## Sb2O(SO4)2 (space group P41212)
HSE06 results
calculated lowest direct bandgap: 5.83 eV

## Ti2MnFe3 (space group P63/mmc)
r2SCAN results
compression modulus: 124 GPa

## Heusler Cu2TiIn (space group Fm-3m)
r2SCAN results
compression modulus: 135 GPa

## Cs4IrO4 (space group C2/m)
Boltzmann equation in the hybrid HSE06 results
remark: without scattering by spins
κL,max/κL,min at 300 K (HSE06, BTE): 1.99
smallest principal value of the HSE06 BTE lattice thermal conductivity tensor at 300 K: 0.48 W/(m·K)
HSE06 lattice thermal conductivity κ_lat at 300 K, averaged over x, y and z: 0.78 W/(m·K)